{"compound": "Hf₄N₆Y", "space_group": "Cmcm", "method": "r2SCAN", "heat of formation [eV atom⁻¹]": -1.97}
{"compound": "BaI₂OSr", "space_group": "C2/m", "method": "r2SCAN", "heat of formation [eV atom⁻¹]": -2.45}